HSE06 ΔSCF on r2SCAN+rVV10 geometries gives a C atom (bonded to 2 C and S) of intact adsorbed PhSH on dehydrated amorphous SiO2 with strained, exposed Si sites and 1.4 free OH/nm² (coverage 0.69 per nm²) (remark: not checked against measurements; one small patch, and a learned potential made the glass; the surface is metastable, as it has a lower form) a core-level C 1s binding-energy shift (relative to C bonded to 2 C and S in gaseous PhSH) of 0.60 eV.
HSE06 ΔSCF on r2SCAN geometries gives a carbon interstitial next to a substitutional tin impurity in diamond cubic Si in Fd-3m (charge 0, atom: C with 3 Si at 1.74 to 1.79 Å, part of the defect) (remark: such values missed their lab check; one k-point can split like atoms by about 0.3 eV) a C 1s binding energy minus that of carbon substituting for silicon in charge state 0 of -2.65 eV.
HSE06 ΔSCF on r2SCAN+rVV10 geometries gives a C atom (bonded to 3 H and N; one of 2 alike) of intact adsorbed HNMe2 on a-Al2O3 (7.2 F/nm²) (coverage 0.90 per nm²) (remark: not checked against measurements; one small patch, and a learned potential made the glass; the surface is metastable, as it has a lower form) a core-level C 1s binding-energy shift (relative to C bonded to 3 H and N in gaseous HNMe2) of 1.09 eV.
RPBE ΔSCF on r2SCAN+rVV10 geometries gives a C atom (in C2H6Al; bonded to 3 H and Al, and to Ru of the surface) of reacted AlMe3 (split into C2H6Al (on O and Ru) and CH3 (on Ru)) on (2×2)-O_hcp/Ru(0001) at θ_O = 0.25 (coverage 0.99 per nm²) (remark: not checked against measurements; other products may be lower) a C 1s binding energy shift relative to C bonded to 3 H and Al in gas-phase trimethylaluminum, with the work function of the adsorbate-free surface added of -1.02 eV.
HSE06 ΔSCF on r2SCAN+rVV10 geometries predicts that a C atom (in C2H6N; bonded to 3 H and N; C-N 1.46 Å) of reacted SiMe2(NMe2)2 (split into C4H12NSi (on Hf and O) and C2H6N (on Hf)) on pristine (-111) facet of m-HfO2 (coverage 0.76 per nm²) (remark: not checked against measurements; other products may be lower) has a C 1s binding energy shift relative to C bonded to 3 H and one N in gas-phase SiMe2(NMe2)2 of -0.86 eV.
r2SCAN ΔSCF on r2SCAN+rVV10 geometries gives a C atom (in C6H8Ru; bonded to H, 2 C and Ru; one of 4 alike) of reacted (benzene)(1,3-cyclohexadiene)ruthenium (split into C6H8Ru (on Mo and O) and C6H6 (with no bond to the surface)) on Mo(110)-(2×1)-O (θ = 1/2, 3-fold hollow sites) (coverage 0.89 per nm²) (remark: not checked against measurements; other products may be lower) a core-level C 1s binding-energy shift (relative to C bonded to H, 2 C and Ru in gaseous Ru(C6H6)(chd), 1.42, 1.43 and 2.13 Å from its heavy neighbours, after adding the adsorbate-free surface's work function) of -0.34 eV, an initial-state part of the C 1s shift (relative to C bonded to H, 2 C and Ru in gaseous Ru(C6H6)(chd), 1.42, 1.43 and 2.13 Å from its heavy neighbours, after adding the adsorbate-free surface's work function) of 1.70 eV and a final-state (screening) part of the C 1s shift (relative to C bonded to H, 2 C and Ru in gaseous Ru(C6H6)(chd), 1.42, 1.43 and 2.13 Å from its heavy neighbours, after adding the adsorbate-free surface's work function) of -2.04 eV.